DFT results

| formula | space group | system | theory | result |
|---|---|---|---|---|
| tetragonal Si₂GeC | P4̄m2, #115 | - | GFN1-xTB (tight binding) | density of states N(E) averaged over approximately EF ± 0.4 eV 0.111 states/eV per atom; G_Hill 65.81 GPa; aggregate Young's modulus Y (VRH) 168.0 GPa; Poisson's ratio (Hill) 0.276; polycrystalline longitudinal elastic wave velocity vl 7.707 km/s; polycrystalline transverse sound velocity 4.285 km/s |
| monoclinic ThPd₄Al₈ | C2/m, #12 | - | optB88-vdW | density of states N(E) averaged over approximately EF ± 0.4 eV 0.344 states/eV per atom |
| tetragonal HfCoNiSi₂ | I4̄m2, #119 | gallium on the silicon site, 1 in 10 | DFT (PBEsol) | density of states N(E) averaged over approximately EF ± 0.4 eV 0.661 states/eV per atom; spin polarization near the Fermi level 1.38 %; largest local spin magnetic moment μ_spin 0.177 μ_B |
| rhombohedral WSiC₂ | R3m, #160 | aluminum on the silicon site, 1 in 7 | r2SCAN+SOC | density of states N(E) averaged over approximately EF ± 0.4 eV 0.332 states/eV per atom |